DFT results

## VNa6PS8 (space group P-4)
hybrid DFT (HSE06) results
net magnetic moment: 0.0 μB per atom

## RuTa2CsTe2Se (space group P21/m)
vdW-DF3-opt2 results
net magnetic moment: 0.0 μB per atom

## Cu3Pt2 (space group I4/mmm)
DFT (r2SCAN) results
net magnetic moment: 0.0 μB per atom

## BiTa3O10 (space group Pmm2)
r2SCANh results
net magnetic moment: 0.0 μB per atom